DFT results

compound & space group & case & functional & result \\
\hline
cubic double perovskite Sr2CdWO6 & Fm-3m & at 2 GPa & GLLB-SC & mean electron mass 3.40 m_e \\
VMnLi$_2$O$_5$ & P4/nmm, no. 129 & - & PBE+U & energy of formation -2.20 eV/atom \\